compound, symmetry, method, unit-cell parameter a [Å], experiment
B20 FeGe, No. 198, RPBE, 4.703, a = 4.7 Å (B20)